Formula & Symmetry & Case & Theory & Sn isomer shift δ (vs. CaSnO$_3$ or SnO$_2$) [mm/s] & Mössbauer quadrupole splitting of tin [mm/s] & Principal component of the electric field gradient at the tin site [×10²¹ V/m²] & EFG asymmetry parameter η at the Sn site \\
\hline
C$_4$H$_{16}$I$_4$N$_2$O$_2$Sn & P2$_1$/c & Mössbauer signal from 119Sn nuclei & r²SCAN+rVV10 & 3.92 & 0.43 & -5.13 & 0.15 \\